Calculated properties

r2SCAN+rVV10 predicts that hexagonal ordered Sr0.5Ca0.5P (P-62m) has a ρ of 3.03 g/cm³, a formation energy ΔE_cp relative to the most competing phases of -4 meV atom⁻¹ and an energy of cohesion of 4.09 eV per atom.

DFT-r2SCAN gives TiB (Pnma) a ρ of 4.60 g/cm³, a formation energy ΔE_cp relative to the most competing phases of -19 meV atom⁻¹, an energy of cohesion of 6.33 eV per atom and an electronic density of states at the Fermi level N(E_F) of 0.45 per eV per atom. Experiment gives it a density of 4.57 g/cm³ and a cohesive energy of 279 kcal/mol, or 6.05 eV per atom (298 K).

DFT-r2SCAN predicts that Mg3Ag7Hg2 (P4/mmm) has a ρ of 9.28 g/cm³, a formation energy ΔE_cp relative to the most competing phases of 36 meV atom⁻¹, an energy of cohesion of 2.27 eV per atom and an electronic density of states at the Fermi level N(E_F) of 0.32 per eV per atom.

DFT-r2SCAN gives tetragonal Co3 Fe2 Mn1 (P4/mmm) a ρ of 8.25 g/cm³, a formation energy ΔE_cp relative to the most competing phases of 2 meV atom⁻¹, an energy of cohesion of 4.68 eV per atom and an electronic density of states at the Fermi level N(E_F) of 0.15 per eV per atom.

r2SCAN+U predicts that tetragonal Li4 O20 Ti9 (I4_1/a) has a ρ of 3.53 g/cm³ and a formation energy ΔE_cp relative to the most competing phases of 43 meV atom⁻¹.

DFT-r2SCAN gives rhombohedral Co11 Ge5 Mn4 (R-3m) a ρ of 8.87 g/cm³, a formation energy ΔE_cp relative to the most competing phases of 3 meV atom⁻¹, an energy of cohesion of 4.44 eV per atom and an electronic density of states at the Fermi level N(E_F) of 0.37 per eV per atom.

DFT-r2SCAN predicts that TiTaAlC (P63mc) has a ρ of 7.94 g/cm³, a formation energy ΔE_cp relative to the most competing phases of -8 meV atom⁻¹, an energy of cohesion of 6.70 eV per atom and an electronic density of states at the Fermi level N(E_F) of 0.32 per eV per atom.

r2SCAN+rVV10 predicts that Ba4P2O (I4/mmm) has a ρ of 4.75 g/cm³, a formation energy ΔE_cp relative to the most competing phases of 12 meV atom⁻¹ and an energy of cohesion of 4.40 eV per atom.